calcium metagermanate perovskite [Pnma], (100)-oriented surface, 5.3 Å thick by hybrid DFT (HSE06) → electron affinity 2.19 eV
InGa2As2Sb [Imm2], (100) surface, 4.2 Å film by hybrid DFT (HSE06) → electron affinity 3.52 eV